Relaxed structures from a DFT study of interstitial O near the interface of GeO2 on Ge(001)

They can include metastable forms and reference structures, such as a clean host or a free molecule. Learned potentials proposed many of the starting structures, and made any amorphous part.

A periodic cell (Ge124H6O64, charge -2), relaxed in r2SCAN:
194
Lattice="11.3532 0 0 0 11.3532 0 0.4811 -0.3806 28.5721" pbc="T T T"
O 4.998 4.806 0.112
H 4.327 9.286 0.053
O 5.804 0.527 0.558
O 3.15 2.804 0.826
O 8.575 8.221 0.784
H 11.133 5.41 1.008
Ge 7.211 1.347 1.296
Ge 2.031 7.418 1.277
Ge 9.76 9.459 1.326
Ge 1.961 1.631 1.466
Ge 4.271 4.006 1.52
Ge 10.17 4.343 1.524
Ge 3.852 9.158 1.482
Ge 7.441 7.104 1.646
Ge 2.934 5.616 2.748
Ge 0.191 8.371 2.656
Ge 3.045 11.157 2.719
Ge 8.595 11.175 2.654
Ge 0.164 2.737 2.76
Ge 5.91 2.76 2.824
Ge 5.722 8.342 2.85
Ge 8.725 5.578 3.015
Ge 10.059 1.249 4.096
Ge 4.483 1.234 4.163
Ge 1.536 4.183 4.196
Ge 7.172 9.844 4.17
Ge 1.512 9.856 4.155
Ge 7.247 4.148 4.313
Ge 4.386 6.893 4.277
Ge 10.202 7.024 4.262
Ge 3.006 2.704 5.53
Ge 8.693 2.673 5.609
Ge 2.95 8.402 5.59
Ge 8.661 8.438 5.563
Ge 0.102 11.238 5.594
Ge 5.799 5.524 5.713
Ge 0.183 5.565 5.69
Ge 5.841 11.233 5.668
Ge 1.561 1.315 6.977
Ge 10.087 4.12 7.043
Ge 7.256 7.009 7.014
Ge 4.387 9.803 7.03
Ge 10.05 9.828 7.036
Ge 7.271 1.29 7.067
Ge 4.375 4.078 7.064
Ge 1.588 6.986 7.08
Ge 2.968 -0.107 8.414
Ge 0.167 2.712 8.45
Ge 8.651 5.566 8.421
Ge 11.479 8.404 8.445
Ge 5.822 2.69 8.467
Ge 2.988 5.536 8.484
Ge 5.825 8.397 8.454
Ge 8.669 11.229 8.493
Ge 7.232 4.156 9.839
Ge 1.566 9.821 9.839
Ge 4.384 1.28 9.878
Ge 10.112 1.292 9.886
Ge 1.558 4.12 9.91
Ge 4.423 6.959 9.882
Ge 10.055 6.98 9.861
Ge 7.229 9.817 9.903
Ge 8.676 2.764 11.23
Ge 5.78 -0.135 11.311
Ge 11.541 -0.136 11.292
Ge 2.991 2.695 11.331
Ge 5.819 5.527 11.3
Ge 11.472 5.569 11.276
Ge 2.998 8.416 11.255
Ge 8.641 8.38 11.314
Ge 7.209 1.384 12.615
Ge 10.057 4.159 12.699
Ge 7.202 6.944 12.731
Ge 1.56 7.006 12.652
Ge 10.118 9.8 12.695
Ge 1.609 1.231 12.762
Ge 4.402 4.135 12.762
Ge 4.364 9.803 12.762
Ge 8.616 -0.075 13.934
Ge 11.522 2.731 14.037
Ge 2.938 5.602 14.098
Ge 11.496 8.326 14.146
Ge 5.829 2.704 14.178
Ge 8.643 5.576 14.152
Ge 5.765 8.349 14.157
Ge 3.003 -0.17 14.29
Ge 10.05 1.291 15.349
Ge 7.361 9.758 15.348
Ge 1.58 4.123 15.472
Ge 7.186 4.198 15.592
Ge 4.258 6.988 15.648
Ge 10.014 6.998 15.603
Ge 4.489 1.249 15.676
Ge 1.504 9.715 15.692
O 1.802 1.274 16.598
Ge 9.341 9.15 16.648
Ge 0.386 0.262 16.741
Ge 8.901 2.909 16.742
Ge 11.283 5.297 16.811
Ge 6.034 11.091 16.843
Ge 3.007 2.777 16.941
Ge 5.48 5.348 16.976
O 10.055 4.108 17.308
Ge 2.926 8.394 17.271
O 4.397 4.056 17.439
H 6.907 0.564 17.787
H 0.541 5.668 18.147
O 8.334 8.766 18.142
O 8.448 2.17 18.31
O 10.976 0.369 18.364
O 6.126 6.347 18.352
Ge 4.691 9.735 18.367
O 2.32 2.769 18.595
O 2.09 7.41 18.59
O 3.991 -0.218 19.239
O 10.64 7.526 19.382
Ge 9.177 8.495 19.626
O 1.144 9.738 19.643
O 7.001 4.059 19.689
O 5.459 8.776 19.678
Ge 8.423 3.019 19.819
Ge 6.352 7.277 19.814
Ge 0.938 8.006 19.771
Ge 11.175 10.869 19.849
O 9.946 3.82 20.112
Ge 2.768 3.143 20.203
O 4.066 4.304 20.305
O 9.739 9.991 20.38
O 7.961 7.595 20.492
Ge 5.709 4.485 20.807
Ge 4.079 0.282 20.891
O 11.681 0.695 21.021
O 1.41 3.924 20.985
O 3.116 1.7 21.133
O 8.17 1.914 21.157
O 5.833 6.2 21.153
O 5.74 0.627 21.355
Ge 11.085 3.873 21.428
O 1.21 7.575 21.458
O 3.52 10.322 21.899
Ge 6.694 1.887 22.09
O 5.987 3.486 22.221
O 10.79 5.406 22.187
O 5.679 8.478 22.546
Ge 11.319 1.053 22.68
O 10.711 2.688 22.658
Ge 11.73 6.744 22.758
O 10.16 -0.097 23.25
Ge 4.419 9.549 23.167
O 10.41 7.593 23.602
O 1.358 0.985 23.745
O 7.091 1.491 23.733
O 3.481 2.881 23.707
O 7.683 6.401 23.653
Ge 6.087 7.159 23.653
O 4.619 6.153 23.874
O 1.652 6.305 23.887
H 3.901 3.674 24.062
O 3.211 8.664 24.072
O 5.038 10.835 24.187
Ge 3.16 6.971 24.502
Ge 6.598 0.089 24.634
Ge 2.134 2.278 24.626
Ge 9.207 6.723 24.564
O 7.943 10.32 24.6
Ge 9.543 -0.313 24.875
O 1.007 3.588 24.873
O 10.019 5.259 25.101
O 5.991 8.171 25.111
O 10.44 9.748 25.61
H 9.511 0.961 25.694
Ge 11.23 4.333 25.96
O 8.69 7.597 26.004
O 2.783 1.587 26.099
O 3.086 6.72 26.24
O 6.46 0.665 26.286
O 1.678 10.235 26.449
Ge 7.038 7.97 26.474
O 10.381 3.019 26.771
O 0.475 7.746 26.928
Ge 11.533 9.459 26.909
Ge 2.648 0.172 27.091
O 0.849 5.122 27.196
O 6.35 6.576 27.265
Ge 1.755 6.631 27.409
O 6.86 9.414 27.45
O 4.192 10.778 27.44
Ge 5.935 10.919 27.528
O 8.103 4.337 27.64
Ge 9.353 3.22 28.195
Ge 6.934 5.4 28.43
O 10.827 9.924 28.445
O 1.771 0.611 28.538
O 8.606 1.642 28.498

A periodic cell (Ge124H6O64), relaxed in r2SCAN:
194
Lattice="11.3532 0 0 0 11.3532 0 0.4811 -0.3806 28.5721" pbc="T T T"
O 4.992 4.835 0.101
H 4.337 9.274 0.056
O 5.778 0.579 0.616
O 3.155 2.818 0.818
O 8.564 8.217 0.786
H 11.138 5.426 1.029
Ge 7.214 1.372 1.326
Ge 2.021 7.434 1.289
Ge 9.749 9.463 1.304
Ge 1.964 1.643 1.444
Ge 4.272 4.023 1.504
Ge 10.175 4.354 1.535
Ge 3.855 9.161 1.485
Ge 7.442 7.1 1.665
Ge 8.596 11.177 2.649
Ge 2.931 5.622 2.74
Ge 0.181 8.39 2.653
Ge 3.046 11.169 2.707
Ge 0.171 2.739 2.756
Ge 5.908 2.79 2.832
Ge 5.723 8.344 2.858
Ge 8.733 5.585 3.032
Ge 10.061 1.248 4.087
Ge 1.51 9.868 4.146
Ge 4.483 1.248 4.155
Ge 1.544 4.185 4.191
Ge 7.178 9.848 4.169
Ge 7.249 4.16 4.322
Ge 4.383 6.891 4.272
Ge 10.209 7.037 4.267
Ge 3.01 2.71 5.531
Ge 8.695 2.671 5.598
Ge 2.943 8.402 5.572
Ge 8.664 8.444 5.568
Ge 0.099 11.239 5.589
Ge 5.796 5.532 5.713
Ge 0.191 5.568 5.681
Ge 5.843 11.242 5.656
Ge 1.557 1.314 6.963
Ge 10.091 4.12 7.022
Ge 7.256 7.011 7.008
Ge 4.386 9.799 7.001
Ge 10.053 9.83 7.045
Ge 7.276 1.292 7.06
Ge 4.383 4.083 7.067
Ge 1.593 6.986 7.074
Ge 0.165 2.712 8.431
Ge 8.653 5.557 8.399
Ge 5.821 8.401 8.432
Ge 11.479 8.388 8.446
Ge 2.961 11.23 8.38
Ge 5.832 2.689 8.464
Ge 2.994 5.542 8.483
Ge 8.664 11.234 8.497
Ge 4.375 1.258 9.83
Ge 7.254 4.154 9.835
Ge 1.574 9.811 9.823
Ge 10.116 1.303 9.881
Ge 1.561 4.112 9.889
Ge 4.436 6.968 9.874
Ge 10.047 6.955 9.851
Ge 7.212 9.812 9.889
Ge 8.684 2.761 11.248
Ge 0.191 -0.145 11.268
Ge 5.75 -0.138 11.287
Ge 2.996 2.664 11.281
Ge 5.841 5.532 11.283
Ge 11.464 5.537 11.265
Ge 3.001 8.414 11.252
Ge 8.627 8.368 11.283
Ge 7.181 1.369 12.583
Ge 1.562 6.975 12.611
Ge 10.097 9.794 12.64
Ge 1.621 1.218 12.735
Ge 4.421 4.092 12.68
Ge 10.085 4.133 12.742
Ge 7.207 6.957 12.732
Ge 4.358 9.806 12.774
Ge 8.598 -0.076 13.881
Ge 2.935 5.501 13.992
Ge 11.544 2.643 14.082
Ge 11.534 8.368 14.066
Ge 5.838 2.714 14.153
Ge 8.658 5.582 14.154
Ge 5.726 8.328 14.164
Ge 2.984 -0.158 14.309
Ge 7.284 9.818 15.312
Ge 10.012 1.239 15.376
Ge 1.627 4.069 15.469
Ge 4.214 6.874 15.527
Ge 10.167 6.951 15.532
Ge 7.252 4.166 15.591
Ge 4.529 1.253 15.675
Ge 1.449 9.748 15.682
Ge 9.143 8.912 16.568
Ge 10.826 10.755 16.717
Ge 8.965 2.911 16.812
Ge 11.385 5.277 16.844
Ge 6.248 -0.032 16.872
Ge 3.339 3.025 16.934
Ge 5.623 5.457 16.905
Ge 2.772 8.188 17.074
O 10.148 4.106 17.322
H 7.274 0.926 17.448
O 4.182 9.185 17.385
O 4.496 4.235 17.557
H 0.646 5.691 18.162
O 6.32 6.504 18.169
O 8.432 8.79 18.202
O 10.772 0.132 18.347
O 8.531 2.226 18.397
O 2.524 2.483 18.414
O 2.206 7.471 18.642
Ge 5.161 10.03 18.561
O 4.049 -0.207 19.35
O 10.767 7.504 19.323
O 6.761 3.973 19.587
Ge 9.262 8.357 19.679
O 1.143 9.778 19.694
Ge 6.419 7.254 19.753
Ge 1.031 8.04 19.822
O 5.709 8.852 19.758
Ge 8.272 3.103 19.875
Ge 11.082 10.791 19.912
Ge 2.62 3.006 20.077
O 9.647 4.108 20.221
O 3.869 4.196 20.321
O 8.052 7.364 20.432
O 1.137 3.831 20.451
O 9.747 9.814 20.534
Ge 5.524 4.476 20.746
O 11.48 0.758 20.944
O 5.639 6.208 20.937
Ge 3.986 0.312 21.001
O 2.838 1.614 21.107
O 8.058 1.999 21.212
Ge 10.99 3.958 21.325
O 5.61 0.799 21.43
O 1.294 7.638 21.504
O 3.516 10.304 21.973
O 10.934 5.476 22.138
Ge 6.6 2.015 22.184
O 5.913 3.629 22.231
Ge 11.249 1.125 22.636
O 10.729 2.787 22.585
O 5.717 8.478 22.629
Ge 0.474 6.786 22.812
O 10.057 0.033 23.237
Ge 4.453 9.558 23.237
O 3.427 2.846 23.635
O 10.495 7.612 23.649
O 1.295 0.991 23.681
O 7.746 6.487 23.731
O 7.01 1.616 23.817
Ge 6.155 7.239 23.816
O 1.753 6.298 23.906
H 3.927 3.566 24.04
O 4.716 6.196 23.998
O 3.261 8.679 24.164
O 5.055 10.889 24.201
Ge 2.106 2.24 24.6
Ge 9.282 6.776 24.635
Ge 3.227 6.984 24.586
O 7.948 10.417 24.648
Ge 6.591 0.168 24.694
Ge 9.558 -0.234 24.9
O 1.003 3.559 24.89
O 10.065 5.283 25.123
O 6.071 8.291 25.226
O 10.514 9.819 25.542
H 9.565 1.018 25.75
O 2.796 1.511 26.03
Ge 11.252 4.327 25.989
O 8.78 7.673 26.069
O 3.111 6.732 26.314
O 6.448 0.715 26.35
O 1.728 10.158 26.502
Ge 7.134 8.043 26.576
O 10.386 3.023 26.793
O 11.804 7.724 26.893
Ge 11.533 9.445 26.884
Ge 2.664 0.143 27.088
O 0.882 5.108 27.219
O 6.421 6.622 27.291
Ge 1.741 6.642 27.434
O 4.212 10.774 27.473
O 6.942 9.481 27.556
Ge 5.949 10.95 27.586
O 8.11 4.343 27.653
Ge 9.355 3.227 28.212
Ge 6.946 5.407 28.444
O 10.796 9.908 28.408
O 1.774 0.639 28.511
O 8.612 1.649 28.525

A periodic cell (Ge124H6O64, charge +1, net moment 1 μB), relaxed in r2SCAN:
194
Lattice="11.3532 0 0 0 11.3532 0 0.4811 -0.3806 28.5721" pbc="T T T"
H 4.366 9.267 0.05
O 5.01 4.827 0.11
O 5.8 0.545 0.593
O 3.163 2.825 0.829
O 8.582 8.234 0.792
H 11.156 5.423 1.016
Ge 7.216 1.365 1.299
Ge 2.031 7.429 1.263
Ge 9.766 9.478 1.303
Ge 1.968 1.648 1.438
Ge 4.284 4.027 1.509
Ge 10.184 4.354 1.508
Ge 3.866 9.159 1.471
Ge 7.453 7.108 1.64
Ge 0.204 8.394 2.648
Ge 2.945 5.639 2.743
Ge 3.062 11.172 2.693
Ge 8.611 11.194 2.65
Ge 0.179 2.754 2.751
Ge 5.923 2.784 2.827
Ge 5.739 8.354 2.848
Ge 8.747 5.59 3.008
Ge 4.496 1.25 4.144
Ge 10.079 1.265 4.083
Ge 1.532 9.879 4.136
Ge 1.555 4.198 4.182
Ge 10.22 7.041 4.247
Ge 7.191 9.859 4.158
Ge 7.268 4.168 4.304
Ge 4.405 6.908 4.268
Ge 3.028 2.724 5.526
Ge 8.717 2.69 5.601
Ge 2.968 8.424 5.577
Ge 8.682 8.453 5.561
Ge 0.126 11.257 5.584
Ge 5.822 5.546 5.707
Ge 0.207 5.587 5.681
Ge 5.859 11.253 5.656
Ge 1.581 1.334 6.965
Ge 7.293 1.308 7.048
Ge 10.112 4.14 7.026
Ge 7.279 7.024 7.007
Ge 4.409 9.821 7.012
Ge 10.077 9.845 7.022
Ge 4.404 4.101 7.052
Ge 1.613 7.007 7.064
Ge 2.99 -0.09 8.405
Ge 0.193 2.736 8.445
Ge 8.68 5.581 8.419
Ge 0.15 8.418 8.443
Ge 5.849 8.418 8.447
Ge 8.693 -0.106 8.482
Ge 5.854 2.714 8.46
Ge 3.019 5.564 8.475
Ge 4.409 1.304 9.849
Ge 7.265 4.173 9.837
Ge 1.592 9.837 9.826
Ge 10.135 1.312 9.868
Ge 1.59 4.152 9.89
Ge 4.451 6.986 9.874
Ge 10.084 6.991 9.854
Ge 7.258 9.835 9.884
Ge 8.705 2.769 11.239
Ge 0.206 -0.121 11.283
Ge 5.81 -0.104 11.285
Ge 3.029 2.729 11.309
Ge 5.851 5.552 11.301
Ge 11.512 5.594 11.284
Ge 3.015 8.434 11.26
Ge 8.671 8.397 11.307
Ge 7.227 1.39 12.61
Ge 1.64 1.264 12.713
Ge 4.434 4.155 12.747
Ge 10.11 4.159 12.689
Ge 1.592 7.028 12.67
Ge 7.236 6.974 12.724
Ge 4.406 9.834 12.725
Ge 10.148 9.805 12.687
Ge 8.657 -0.059 13.932
Ge 11.575 2.721 14.06
Ge 2.976 5.608 14.114
Ge 8.681 5.565 14.124
Ge 5.764 8.366 14.147
Ge 3.053 -0.104 14.232
Ge 5.868 2.735 14.179
Ge 11.589 8.419 14.177
Ge 10.054 1.327 15.35
Ge 7.261 9.881 15.318
Ge 1.622 4.124 15.501
Ge 10.182 6.9 15.509
Ge 7.254 4.205 15.593
Ge 4.261 7.04 15.647
Ge 4.53 1.266 15.662
Ge 1.651 9.827 15.693
Ge 8.924 8.671 16.577
Ge 8.928 2.905 16.814
Ge 11.226 11.125 16.771
Ge 3.321 3.025 16.93
Ge 11.349 5.261 16.916
Ge 5.627 5.488 16.945
Ge 6.002 11.123 16.946
O 10.227 9.717 17.171
O 10.102 4.092 17.346
Ge 2.931 8.416 17.32
O 4.498 4.231 17.491
H 6.915 0.616 17.831
O 8.165 8.44 18.155
O 8.467 2.134 18.342
H 0.568 5.663 18.252
O 6.253 6.387 18.326
O 11.237 0.541 18.363
O 2.528 2.495 18.412
Ge 4.678 9.721 18.447
O 2.017 7.448 18.56
O 3.937 -0.247 19.263
O 10.606 7.506 19.422
O 6.779 3.9 19.587
Ge 9.137 8.46 19.621
O 1.069 9.757 19.639
O 5.45 8.749 19.712
Ge 0.896 8.03 19.803
Ge 11.113 10.909 19.807
Ge 8.273 2.998 19.852
Ge 6.366 7.261 19.852
Ge 2.643 3.001 20.085
O 9.684 3.959 20.17
O 9.605 10.063 20.17
O 3.9 4.199 20.271
O 1.168 3.813 20.504
O 7.937 7.624 20.581
Ge 5.553 4.417 20.752
Ge 3.97 0.246 20.931
O 11.53 0.71 21.015
O 2.89 1.598 21.087
O 5.725 6.132 21.053
O 8.062 1.886 21.177
O 5.616 0.678 21.335
Ge 10.988 3.889 21.331
O 1.228 7.612 21.468
O 3.479 10.248 21.905
Ge 6.587 1.891 22.124
O 10.872 5.43 22.096
O 5.89 3.498 22.203
O 10.709 2.745 22.613
O 5.662 8.426 22.573
Ge 11.222 1.079 22.683
Ge 0.406 6.748 22.769
Ge 4.401 9.507 23.186
O 10.018 -0.018 23.253
O 3.403 2.808 23.609
O 10.426 7.579 23.597
O 1.257 0.958 23.743
O 7.689 6.417 23.696
Ge 6.097 7.17 23.747
O 6.998 1.503 23.757
O 4.649 6.141 23.943
O 1.68 6.269 23.874
H 3.919 3.527 23.996
O 3.203 8.635 24.108
O 5.006 10.83 24.161
Ge 3.168 6.941 24.534
Ge 2.097 2.228 24.604
Ge 9.225 6.733 24.587
Ge 6.549 0.086 24.662
O 7.905 10.331 24.655
Ge 9.503 -0.291 24.909
O 1.016 3.568 24.885
O 10.041 5.26 25.087
O 6.006 8.223 25.164
O 10.478 9.777 25.556
H 9.484 0.96 25.761
O 2.805 1.526 26.042
Ge 11.234 4.32 25.958
O 8.724 7.628 26.023
O 6.4 0.676 26.305
O 3.071 6.704 26.269
Ge 7.078 8.013 26.51
O 1.706 10.178 26.487
O 10.378 3.008 26.765
O 11.789 7.732 26.933
Ge 11.523 9.452 26.886
Ge 2.65 0.152 27.086
O 0.834 5.109 27.213
O 6.377 6.61 27.279
Ge 1.723 6.625 27.407
O 6.892 9.445 27.502
O 4.184 10.775 27.512
O 8.12 4.354 27.639
Ge 5.927 10.928 27.562
Ge 9.358 3.224 28.184
Ge 6.949 5.414 28.42
O 10.804 9.934 28.417
O 1.764 0.652 28.515
O 8.604 1.653 28.504

A periodic cell (Ge124H6O64, charge -1, net moment 1 μB), relaxed in r2SCAN:
194
Lattice="11.3532 0 0 0 11.3532 0 0.4811 -0.3806 28.5721" pbc="T T T"
O 4.994 4.808 0.112
H 4.326 9.283 0.052
O 5.796 0.532 0.567
O 3.147 2.805 0.828
O 8.573 8.221 0.784
H 11.132 5.412 1.012
Ge 7.207 1.348 1.298
Ge 2.028 7.418 1.277
Ge 9.758 9.46 1.321
Ge 1.957 1.631 1.462
Ge 4.268 4.007 1.518
Ge 10.166 4.344 1.521
Ge 3.849 9.157 1.481
Ge 7.439 7.102 1.642
Ge 2.931 5.617 2.747
Ge 0.188 8.372 2.654
Ge 3.042 11.158 2.714
Ge 8.592 11.175 2.65
Ge 0.16 2.738 2.756
Ge 5.906 2.762 2.824
Ge 5.721 8.341 2.847
Ge 8.722 5.578 3.013
Ge 10.056 1.25 4.09
Ge 1.509 9.858 4.15
Ge 4.479 1.235 4.158
Ge 1.532 4.184 4.191
Ge 7.169 9.844 4.164
Ge 7.244 4.15 4.309
Ge 4.384 6.893 4.272
Ge 10.199 7.024 4.258
Ge 3.002 2.706 5.524
Ge 8.69 2.673 5.604
Ge 2.946 8.403 5.583
Ge 8.658 8.439 5.558
Ge 0.1 11.24 5.588
Ge 5.797 5.526 5.709
Ge 0.18 5.567 5.685
Ge 5.838 11.234 5.661
Ge 1.557 1.317 6.971
Ge 10.084 4.121 7.034
Ge 7.254 7.01 7.008
Ge 4.384 9.804 7.021
Ge 10.046 9.83 7.027
Ge 7.267 1.29 7.059
Ge 4.371 4.08 7.055
Ge 1.585 6.988 7.073
Ge 2.964 -0.106 8.407
Ge 0.162 2.714 8.444
Ge 8.648 5.566 8.415
Ge 5.821 8.398 8.447
Ge 11.475 8.407 8.438
Ge 5.817 2.692 8.458
Ge 2.985 5.538 8.476
Ge 8.665 11.229 8.487
Ge 7.226 4.157 9.828
Ge 1.56 9.825 9.83
Ge 4.38 1.282 9.867
Ge 10.105 1.294 9.876
Ge 1.555 4.124 9.9
Ge 4.419 6.962 9.871
Ge 10.051 6.982 9.85
Ge 7.225 9.816 9.894
Ge 8.662 2.76 11.225
Ge 2.989 8.415 11.248
Ge 5.774 -0.134 11.303
Ge 11.535 -0.13 11.287
Ge 2.987 2.698 11.325
Ge 5.819 5.533 11.294
Ge 11.468 5.574 11.272
Ge 8.639 8.38 11.31
Ge 7.202 1.374 12.611
Ge 1.555 7.009 12.647
Ge 4.401 4.138 12.748
Ge 10.045 4.162 12.68
Ge 7.198 6.95 12.725
Ge 4.359 9.802 12.745
Ge 10.118 9.8 12.684
Ge 1.603 1.238 12.751
Ge 8.607 -0.091 13.941
Ge 11.505 2.736 14.038
Ge 2.94 5.604 14.1
Ge 5.824 2.706 14.177
Ge 8.639 5.573 14.154
Ge 11.497 8.338 14.152
Ge 5.756 8.351 14.158
Ge 2.996 -0.168 14.279
Ge 10.039 1.288 15.337
Ge 7.35 9.745 15.353
Ge 1.56 4.137 15.456
Ge 7.181 4.194 15.587
Ge 4.247 7.003 15.641
Ge 10.009 7.005 15.588
Ge 4.489 1.239 15.656
Ge 1.518 9.723 15.692
O 1.724 1.376 16.527
Ge 9.344 9.162 16.68
Ge 0.38 0.279 16.752
Ge 8.889 2.895 16.76
Ge 11.272 5.302 16.84
Ge 6.028 11.088 16.857
Ge 3.004 2.786 16.954
Ge 5.483 5.365 16.983
O 10.048 4.102 17.29
Ge 2.92 8.394 17.294
O 4.374 4.076 17.4
H 6.904 0.576 17.786
H 0.524 5.645 18.185
O 8.334 8.752 18.151
O 8.446 2.164 18.325
O 6.125 6.359 18.349
O 11.001 0.395 18.377
Ge 4.687 9.738 18.393
O 2.363 2.696 18.609
O 2.074 7.398 18.584
O 3.986 -0.214 19.251
O 10.636 7.52 19.384
Ge 9.177 8.49 19.641
O 1.14 9.729 19.613
O 7.025 4.072 19.695
O 5.462 8.775 19.689
Ge 8.435 3.02 19.838
Ge 6.35 7.273 19.83
Ge 0.932 8 19.781
Ge 11.185 10.869 19.856
O 9.969 3.806 20.101
Ge 2.785 3.123 20.217
O 4.095 4.271 20.263
O 9.74 9.996 20.37
O 7.959 7.59 20.502
Ge 5.721 4.476 20.812
Ge 4.085 0.277 20.911
O 1.423 3.937 20.947
O 11.705 0.679 21.031
O 5.818 6.193 21.148
O 3.116 1.691 21.164
O 8.18 1.915 21.171
O 5.751 0.632 21.341
Ge 11.105 3.874 21.423
O 1.208 7.589 21.466
O 3.532 10.304 21.898
Ge 6.7 1.882 22.102
O 5.992 3.481 22.225
O 10.805 5.41 22.168
O 10.737 2.688 22.649
O 5.685 8.467 22.559
Ge 11.337 1.05 22.689
Ge 11.734 6.744 22.768
Ge 4.425 9.54 23.178
O 10.167 -0.091 23.252
O 10.412 7.589 23.606
O 1.378 0.985 23.748
O 7.092 1.488 23.743
O 3.481 2.902 23.711
O 7.688 6.404 23.67
Ge 6.095 7.164 23.686
O 4.631 6.153 23.898
O 1.662 6.298 23.884
H 3.936 3.656 24.105
O 3.216 8.659 24.084
O 5.042 10.841 24.178
Ge 3.165 6.965 24.514
Ge 6.601 0.083 24.642
Ge 2.146 2.28 24.636
Ge 9.213 6.723 24.579
O 7.95 10.319 24.601
Ge 9.548 -0.312 24.878
O 1.007 3.579 24.882
O 10.03 5.257 25.099
O 6.002 8.191 25.13
O 10.443 9.745 25.608
H 9.517 0.962 25.697
Ge 11.232 4.327 25.967
O 8.699 7.595 26.021
O 2.803 1.585 26.103
O 3.085 6.713 26.25
O 6.461 0.659 26.292
O 1.679 10.237 26.446
Ge 7.05 7.977 26.492
O 10.379 3.014 26.775
O 0.475 7.746 26.932
Ge 11.536 9.46 26.907
Ge 2.653 0.169 27.091
O 0.847 5.118 27.206
O 6.35 6.58 27.268
Ge 1.751 6.628 27.413
O 4.194 10.769 27.445
O 6.872 9.417 27.473
Ge 5.935 10.917 27.537
O 8.1 4.336 27.639
Ge 9.348 3.218 28.194
Ge 6.932 5.398 28.427
O 10.828 9.924 28.445
O 1.771 0.609 28.536
O 8.602 1.641 28.503
